When gaseous B(SH) (name: (sulfanyl)boron) is calculated with ωB97M-V without VV10//ωB97X-D3(BJ) (remark: not checked against measurements), the mean static electronic polarisability is 6.25 Å³.